First-principles data

At the TASK level, the sodium lithium sulfide NaLiS2 (P3m1) (+0.5% biaxial strain in the (0001) plane) shows a harmonic mean of the directional hole effective masses of 1.301 m_e.
According to rev-vdW-DF2, Mo1 Se4 Te4 W3 (Pmm2) (-3% uniaxial strain along [001]) (remark: doubtful) has a harmonic mean of the directional hole effective masses of 0.573 m_e.